Calculated properties

crystal & space group & system & theory & remark & photon energy of vertical emission on hole capture at charge -2, if radiative [eV] \\
\hline
monoclinic HfO2 & P21/c & interstitial Ti, net spin 1 μB at charge -1 and 0 μB at charge -2 & HSE06 & the host also self-traps holes; such energies were too low in their lab check & 4.82 \\